WC gives an antifluorite Li$_{2}$S(110) slab (12.0 Å thick layer) an IP of 5.36 eV.